Computed values

At the DFT (PBEsol) level, CuS₃SnY in P2₁/m shows a hole effective mass (harmonic mean over directions) of 0.676 m₀. According to HSE06 hybrid DFT, Fe₄Ga₃Zn in R-3m (-2.4% uniaxial deformation along [1-100], cell otherwise fixed) has a calculated energy band gap of 0.00 eV.